| formula | space group | theory | result |
|---|---|---|---|
| tetragonal Mn₂Co₂NiPtAl₂ | P4̄m2 | r2SCAN | Mn 3d orbital occupancy per atom 5.7; barycentre of the filled part of the Mn 3d band referenced to the Fermi energy -2.52 eV; Co 3d orbital occupancy per atom 7.9; barycentre of the filled part of the Co 3d band referenced to the Fermi energy -1.93 eV; Ni 3d orbital occupancy per atom 8.8; barycentre of the filled part of the Ni 3d band referenced to the Fermi energy -2.47 eV |
| cubic palladium silver boride Pd₃AgB | Pm3̄m | r2SCAN | unscreened plasma frequency 2.97 eV; rms Fermi velocity ⟨v_F²⟩^(1/2) 7.73 ×10⁵ m/s; λ × ρ0 43.5 ×10⁻¹⁶ Ω m² |